r2SCAN gives the (021) surface of CoNi2 in Cmcm an E_surf of 2.41 J/m2.

r²SCAN+rVV10 predicts that Ca2Ru2O7 in Fd-3m has a shear elastic modulus of 96 GPa and a Young's modulus of 243 GPa.

r2SCAN gives Hf3Pt3In2Sb in Imm2, No. 44 a bulk modulus B of 145 GPa.

r2SCAN predicts that Ti3Ni2Zn in Fd-3m has an E_form of -0.30 eV per atom.

r2SCAN gives the (100) face of CsYTa2O7 in Pmc21, No. 26 a semilocal ionization energy of 4.49 eV and a χ (semilocal DFT) of 0.70 eV.

the study of doping limits (r²SCAN, against HSE06's band edges) gives CaCuN in P42/mmc, No. 131 a p-type Fermi-level pinning energy above the valence-band maximum of -0.49 eV and an n-type dopability limit below the conduction-band minimum (CBM) of -0.71 eV.

r2SCAN predicts that Rh in P63/mmc, No. 194 has an average surface energy of the equilibrium crystal shape of 2.41 J/m2, a surface area fraction of the dominant form on the equilibrium crystal shape of 39 %, a flatness of the Wulff polyhedron of 1, an elongation of the Wulff shape of 1, a sphericity of the Wulff shape of 0.94 and an energy of formation of a 5 nm nanocrystal of 0.278 eV per atom.

r2SCAN predicts that Ba5Nb5O14 in P2/m, No. 10 has an elongation of the Wulff shape of 1.02, a flatness of the Wulff polyhedron of 1.09, a surface area fraction of the dominant form on the equilibrium crystal shape of 16 %, an average surface energy of the equilibrium crystal shape of 1.24 J/m2, an energy of formation of a 5 nm nanocrystal of -2.828 eV per atom and a sphericity of the Wulff shape of 0.94.

HSE06 gives W8O25 in P-4, No. 81 a calculated energy band gap of 3.50 eV.

r²SCAN+rVV10 predicts that AlSiTe3 in P-31m, No. 162 has a volume per atom of 29.3 A^3/atom.

r2SCAN gives the (101) face of BaMgSbF in P4/nmm, No. 129 an E_surf of 0.58 J/m2.

r2SCAN gives Nb6CoGa3 in Amm2, No. 38 a crystallographic density D_x of 8.31 g cm⁻³, a decomposition energy (negative if stable) of 75 meV per atom, a cohesive energy per atom of 5.47 eV per atom and a density of states at the Fermi energy of 0.57 per eV per atom.

r2SCAN predicts that B3P in Pa-3, No. 205 has a bulk modulus B of 150 GPa.

r²SCAN+rVV10 predicts that Ra2Ta2O7 in Cmcm, No. 63 has a net magnetic moment μ of 0.00 Bohr magnetons per atom.

r2SCAN predicts that ScZr3C3N in R3m, No. 160 has a shear elastic modulus of 163 GPa and a Young's modulus of 392 GPa.

r2SCAN gives Rb2Zn3Mo6O16 in P-3m1, No. 164 a bulk modulus B of 115 GPa.